Computed values

Experiment gives GaP (F-43m) a cohesive energy of 3.56 eV per atom. Experiment gives GaP (zincblende, F-43m) a density of 4138 kg/m³ (298 K). r²SCAN predicts that GaP in Pnnm has a density ρ of 4.06 g/cm^3, a signed distance to the hull of all other phases (positive above) of 41 meV atom⁻¹ and a cohesive energy E_c of 3.60 eV atom⁻¹.
r²SCAN+rVV10 predicts that Sb1 Te3 in Im-3m has a density ρ of 6.68 g/cm^3, a signed distance to the hull of all other phases (positive above) of 123 meV atom⁻¹, a cohesive energy E_c of 2.53 eV atom⁻¹ and a Fermi-level density of states of 0.53 per eV per atom.
r²SCAN+rVV10 gives Ca2 In1 S3 in P-3m1 a G of 35 GPa and a Young's modulus of elasticity of 87 GPa.
HSE06+D3 gives Na2 Pt1 Te2 in Immm an E_f of -0.65 eV atom⁻¹.